Formula & Symmetry & System & Method & Remark & Result \\
\hline
La$_2$Y$_4$Sn$_3$O$_2$(101) slab & #139 & d$_{slab}$ = 13.7 Å & r2SCAN+rVV10 & - & work function 2.71 eV \\
ellisite (Tl$_3$AsS$_3$) & - & - & PBEsol & - & highest zone-centre vibration of the computed cell 343.0 cm⁻¹ \\
SrNi$_2$Ge(11-20) slab & #166 & d$_{slab}$ = 8.2 Å & r2SCAN & - & work function 3.42 eV \\
Y$_2$Ru$_3$CoSi$_4$ & #115 & neutral yttrium self-interstitial, 30-atom host supercell, chemical potentials taken from the elemental phases & PET-OMat-S (machine-learned potential) & - & formation energy 5.52 eV \\
HfZrAg & P4/mmm & (110) surface, 9.0 Å film & LDA & - & work function 3.48 eV \\
In5P4As & I-4 & - & PET-OMat-S (machine-learned potential) & without LO-TO splitting & highest zone-center phonon 319 cm-1 \\
ZrMoSi(010) slab & #62 & d$_{slab}$ = 7.0 Å & r2SCAN+SOC & - & density of states within about 0.2 eV of the Fermi level 0.555 states/eV per atom \\
TaMoB(001) slab & #63 & d$_{slab}$ = 7.9 Å & rev-vdW-DF2 & - & work function 4.14 eV \\